DFT results

At the r2SCAN+rVV10 level, the tetragonal TiAlN$_2$(001) [rock salt (100)]/monoclinic Y$_2$SiO$_5$(10$\bar{1}$) interface shows a shortest distance across of 1.94 Å and an interface dipole of -0.89 eV.
According to r2SCAN+rVV10, the tetragonal MoO$_2$(101)/orthorhombic RuP$_2$(010) interface has a shortest distance across of 2.20 Å and an interface dipole of -1.34 eV.
At the r2SCAN+rVV10 level, the cubic Nb$_3$Sn(111)/rhombohedral NaTmS$_2$(0001) interface shows a shortest distance across of 2.71 Å and an interface dipole of 2.96 eV.
According to r2SCAN+rVV10, the β-W(110)/tetragonal AlInP$_2$(100) [zincblende (110)] interface has a shortest distance across of 2.40 Å and an interface dipole of -0.48 eV.
At the r2SCAN+rVV10 level, the tetragonal TaMoN(001)/hexagonal CdSe(10$\bar{1}$0) interface shows a shortest distance across of 2.53 Å and an interface dipole of -1.99 eV.
According to r2SCAN+rVV10, the hexagonal Ti$_2$AlC(0001)/orthorhombic Si$_2$N$_2$O(110) interface has a shortest distance across of 2.06 Å and an interface dipole of 0.76 eV.
According to r2SCAN+rVV10, P63/mmc AuSn(10-10) on P-4m2 InGaAs2(112) [zincblende (110)] has a shortest distance across of 2.55 Å and an interface dipole of -0.23 eV.
According to r2SCAN+rVV10, the tetragonal ZrO$_2$(001)/cubic C(100) interface has a shortest distance across of 1.43 Å and an interface dipole of -1.23 eV.
According to r2SCAN+rVV10, the monoclinic MoO$_2$(010)/tetragonal MgF$_2$(101) interface has a shortest distance across of 1.96 Å and an interface dipole of 1.30 eV.
According to r2SCAN+rVV10, the A15 Nb$_3$Te(100)/hexagonal GaN(11$\bar{2}$0) interface has a shortest distance across of 1.96 Å and an interface dipole of -0.85 eV.
According to r2SCAN+rVV10, the cubic HfRu(110)/γ-Bi$_2$MoO$_6$(100) interface has a shortest distance across of 2.01 Å and an interface dipole of -0.32 eV.
At the r2SCAN+rVV10 level, P63/mmc Ti(10-11) on Fd-3m Ge(100) shows a shortest distance across of 2.54 Å and an interface dipole of -0.27 eV.